Crystal; Space group; Case; Method; Remark; Result
SiH2Br(ads) → SiHBr(ads) + H(ads) on the W(110) surface; -; -; harmonic transition-state theory on r²SCAN+rVV10//rev-vdW-DF2; the same calculation in rev-vdW-DF2 missed its lab check on barriers; log10 of the reverse rate constant in s⁻¹ at 300 °C, per site at unit coverages 8.1
Si-terminated CoSi2(111) with an adsorbed I atom; -; -; detailed balance with unit sticking on rev-vdW-DF2; this method missed its lab check on binding energies; "log10 k_des (s⁻¹) at 200 °C -12.5; log10 k_des (s⁻¹) at 300 °C -7.9; log10 k_des (s⁻¹) at 400 °C -4.7"
the gas-phase reaction HfCp2Cl2 + cyclo[CH2SiH2CH2SiH2] → Hf(CH2SiH2CH2SiH2Cl)Cp2Cl; -; "second reactant: a molecular model of a carbosilane ring of two Si; surface modeled: a low-k organosilicate"; PW6B95-D3(BJ)//ωB97X-D3(BJ); not checked against measurements; enthalpy of reaction at 298 K -11.3 kJ/mol
amorphous InGaZnO4 of low density (5.53 g/cm³); -; "O atom (bonded to 2 In and 2 Zn; 3.34 Å from the defect) at an O vacancy holding one H (charge +1; as H on metal; the missing O was bonded to 3 Ga and 1 Zn; nearest metals Ga at 2.1 Å, Zn at 2.2 Å, Ga at 2.4 Å, Ga at 2.5 Å and Ga at 3.1 Å)"; LAK on r²SCAN geometries; "such values missed their lab check; a learned potential made the glass; the structure isn't a minimum in HSE06"; ¹⁷O NMR quadrupolar coupling parameter C_Q 2.29 MHz
Zr(NEtMe)4 adsorbed on Si(100)-(2×1), with one F on each dimer atom; -; non-dissociative adsorption, θ = 0.42 nm⁻²; ωB97M-V//r²SCAN+rVV10; "not checked against measurements; partly dissociated, with a bond stretched by over 18%; at best metastable, as a reacted form is lower in r2SCAN+rVV10"; E_slab+ads − E_slab − E_ads,free -1.77 eV
low quartz (SiO2); -; Li interstitial defect, charge 0, spin 1/2, about C1 symmetry, nucleus: O with 2 Si at 1.61 to 1.63 Å, 3.29 Å from the atom with the most spin; DD-PBE0 on HSE06 geometries; "this charge is never the stable one; its structure isn't quite that of the measured centre"; "a_iso(¹⁷O) -12.7 MHz; b(¹⁷O) in A∥ = a + 2b -2.10 MHz; nuclear quadrupole coupling constant of ¹⁷O -5.64 MHz; net spin within the atom's Voronoi cell 0.026 electrons"
gas-phase reaction Hf(CH3)2Cp2 → Hf(CH3)Cp2 + CH3; -; -; r²SCAN-D4//PBE0-D3(BJ); not checked against measurements; reaction enthalpy at 298 K 262.7 kJ/mol
isolated neutral Sn–Au atom pair; -; lowest state found, referenced to the free atoms; scalar-relativistic MP2; not checked against measurements; "interaction energy at a separation of 1.5 Å 34.82 eV; interaction energy at a separation of 1.6 Å 21.04 eV; interaction energy at a separation of 1.8 Å 6.280 eV; interaction energy at a separation of 2 Å 0.188 eV; interaction energy at a separation of 2.2 Å -2.119 eV; interaction energy at a separation of 2.4 Å -2.781 eV"
amorphous indium gallium zinc oxide with an atomic ratio of In:Ga:Zn = 4:2:3; -; 24 Zn atoms, pristine structure from quench run 6; r²SCAN; "not checked against measurements; a learned potential made the glass"; "site-to-site standard deviation of the initial-state zinc 1s core-level shift 0.27 eV; most negative Zn 1s core-level binding-energy shift from the average (initial-state approximation) -0.74 eV; highest Zn 1s binding energy shift from the atoms' average in the initial-state approximation 0.52 eV"
elementary step Ir(CH2CHCH2)(CO)3* + * → Ir(CH2CHCH2)(CO)2* + CO* on Ir(111); -; -; harmonic transition-state theory on r²SCAN+rVV10//rev-vdW-DF2; "the same calculation in rev-vdW-DF2 missed its lab check on barriers; a bond is so stretched that an adsorbate may be little more than its pieces; a ligand is bound by another atom than usual; it probably has a faster way to split"; "lg(k_fwd/s⁻¹) at 200 °C 12.2; lg(k_fwd/s⁻¹) at 300 °C 12.3; lg(k_fwd/s⁻¹) at 400 °C 12.4"
AlN (wurtzite), Zn content 16.7% and Ti content 16.7% of cation sites; -; (0001) film, εxx = εyy = -3%, single SQS cell (Al32Zn8Ti8N48); r²SCAN+rVV10; -; "mass density 4.027 g/cm^3; effective frequency of polar phonons polarised perpendicular to c 648 cm^-1; effective polar-mode frequency along the c-axis 593 cm^-1"
gaseous PtBr(CO)2⁻; -; singlet, anion of: bromodicarbonylplatinum; ωB97X-D3(BJ); -; "Pt Hirshfeld charge 0.02 e; Br Hirshfeld charge -0.56 e; Hirshfeld fragment charge of each CO ligand -0.23 e"
reaction WFCl4(g) + e⁻ → WFCl3⁺(g) + Cl⁻(g) + e⁻; -; -; r²SCAN-D4//ωB97X-D3(BJ); not checked against measurements; 0 K thermochemical threshold energy 7.71 eV
SiBr2CH3 on the Si-terminated (021) facet of TiSi2 in the C49 structure (axis convention a < c < b); -; -; rev-vdW-DF2; -; "net charge of the adsorbed species by Bader analysis -0.15 e; adsorption-induced work function change at a coverage of one adsorbate per 1.36 nm² -0.15 eV; highest harmonic vibrational frequency of the adsorbate 3026 cm^-1"
gas-phase reaction SnH3(OiPr) → SnH2 + iPrOH; -; -; PBE0-D3(BJ); not checked against measurements; "single-step enthalpy barrier at 298 K 183.3 kJ/mol; Δ‡S (one step, 298 K, 1 bar) -2 J/(mol K)"
ScRuSi; Pnma; r2SCAN structure, axes b < a < c; GGA-PBEsol; -; average Fermi velocity 2.79 ×10⁵ m/s
alpha-quartz GeO2; P3121; vacancy of O next to a vacancy of O, charge -1, spin 1/2, about C2 symmetry, nucleus: O with 2 Ge at 1.72 to 1.82 Å, 3.78 Å from the atom with the most spin, mean of 2 alike; r²SCAN on HSE06 geometries; in a test radical the isotropic part was over 25% off the all-electron value; "a_iso(¹⁷O) -36.1 MHz; b(¹⁷O) in A∥ = a + 2b -3.75 MHz"
gaseous SnMe2F; -; name: fluorodimethyltin; B2GP-PLYP-D3(BJ)//ωB97X-D3(BJ); not checked against measurements; "vertical ionization energy 8.03 eV; AIE 7.05 eV; vertical EA 1.48 eV; adiabatic electron affinity (EA_a) 2.12 eV; negative-ion vertical detachment energy 2.49 eV"
gaseous V(O)H3; -; name: trihydridooxovanadium; CCSD(T)//ωB97X-D3(BJ); not checked against measurements; "vertical EA 1.64 eV; adiabatic electron affinity (EA_a) 2.21 eV; negative-ion vertical detachment energy 2.45 eV"
α-Al2O3; No. 167; Ru replacing Al, μ_tot(q = -4) = 1 μB, μ_tot(q = -5) = 0 μB; DD-r²SCAN; "one charge is never the lowest (negative U); an unsure charge correction"; "transition level ε(4−/5−) measured from the VBM 8.78 eV; transition level ε(4−/5−) measured down from the CBM 1.37 eV"
molybdenum nickel nitride Mo3Ni2N; No. 213; structure optimized with r2SCAN; LAK; -; average Fermi velocity 1.87 ×10⁵ m/s
F_i defect in amorphous In-Ga-Zn oxide, cation ratio In:Ga:Zn = 10:1:1; -; site where it relaxes to a fluoride ion in charge state -1, F coordinated to two In atoms at 2.26 and 2.31 Å, EF at the CBM, relative to ½F2; HISS; "a learned potential made the glass; not checked against measurements; one site in one model"; E^f (q = -1) -4.21 eV
gaseous Ta(O)Me2; -; name: dimethyloxotantalum; binary-encounter-Bethe (BEB) theory on Hartree-Fock orbitals with an ωB97M-V threshold; "not checked against measurements; Hartree-Fock's electronic state may differ from DFT's"; "peak total electron-impact ionisation cross-section 11.9 Å²; incident electron energy at maximum ionization cross section 76 eV"
clean (110) surface of molybdenum; -; "C atom (in C6H13S; bonded to 3 H and C) of reacted HexSH (split into C6H13S (on Mo) and H (on Mo)), at a coverage of 0.89/nm²"; r²SCAN+rVV10; other products may be lower; "carbon–hydrogen bond length 1.09 Å; C–C bond length 1.52 Å; vertical distance above the highest heavy atom of the adsorbate-free surface 3.7 Å"